crystal  symmetry  method  result  lab value
monoclinic GeSe₄Sr₂  P2₁/m, #11  r2SCAN+rVV10  density 4.76 g/cm³; energy above competing phases 13 meV/atom; cohesive energy 4.18 eV/atom  GeSe4Sr2 (orthorhombic): density 4.66 g/cm³ (X-ray density from lattice parameters)
ZnTe  P4/nmm  r2SCAN+D4  density 5.72 g/cm³; energy above competing phases 146 meV/atom  ZnTe (zincblende, F-43m): density 5.636 g/cm³
tetragonal Ca₂N₂Pt  I4/mmm, #139  r2SCAN+rVV10  density 6.35 g/cm³; energy above competing phases -19 meV/atom; cohesive energy 4.92 eV/atom  -
monoclinic BaNi₂Sn₂  C2/m, #12  r²SCAN  density 7.00 g/cm³; energy above competing phases 30 meV/atom; cohesive energy 3.96 eV/atom; states at Fermi level 0.53 per eV per atom  -
monoclinic sodium antimony disulfide  C2/c, #15  r²SCAN  density 3.56 g/cm³; energy above competing phases -55 meV/atom; cohesive energy 3.19 eV/atom  NaSbS2 (β, NaCl type, high-temperature modification, Fm-3m): density 3.6 g/cm³ (X-ray density)
orthorhombic InS₆Sm₃  Pnnm, #58  r²SCAN  density 5.63 g/cm³; energy above competing phases -14 meV/atom  -
monoclinic LaSc₃Se₆  P2₁/m, #11  r²SCAN  density 5.12 g/cm³; energy above competing phases 36 meV/atom; cohesive energy 5.16 eV/atom  -
Ca2Rh2Sb  C2/c  r2SCAN+rVV10  density 6.26 g/cm³; energy above competing phases 51 meV/atom; cohesive energy 4.51 eV/atom; states at Fermi level 0.25 per eV per atom  -